First-principles data

PBE gives a (010) slab of Zn2Cd3S2Se3 (space group Cm) (4.2 Å thick) a surface energy of 0.23 J m-2. PBE+D3 predicts that a (111) slab of vacancy-ordered double perovskite SnCs2Cl6 (11.9 Å thick) has a surface energy of 0.17 J m-2. PBE gives a (11-20) slab of GeSiCSn (space group P3m1) (5.6 Å thick) a surface energy of 0.96 J m-2. PBEsol predicts that a (100) slab of ordered Ta0.5Nb0.5Te4 (space group P422) (6.5 Å thick) has a surface energy of 0.17 J m-2. PBE predicts that the (11-20) surface of ScInN2 (space group P3m1) (3.5 Å film) (remark: doubtful: it includes the strain energy of another functional's geometry) has a surface energy of 1.31 J m-2. PET-OMat-S (machine-learned potential) predicts that a (100) slab of ordered CoGe0.5Si0.5 (space group P2_1) (13.4 Å thick) has a surface energy of 1.40 J m-2. PBE predicts that the (010) surface of W3Mo (space group Cmmm) (9.0 Å film) has a surface energy of 3.13 J m-2. r2SCAN gives the (11-20) surface of Sn4GeSeTe4 (space group R3m) (8.7 Å film) a surface energy of 0.21 J m-2.